Computed values

Sn2Ge3SiC2 (space group Pm)
functional: DFT (PBEsol)
remark: doubtful: the cell and its end members may not have kept one structure
energy of mixing from Ge5SiC2 and Sn5SiC2 in the Pm structure: 2.081 meV/atom

monoclinic ordered Sn2Ge0.5Si0.5C (space group Pm, no. 6)
functional: r2SCAN meta-GGA
remark: doubtful: the cell and its end members may not have kept one structure
energy of mixing from Ge5SiC2 and Sn5SiC2 in the Pm structure: -26.03 meV/atom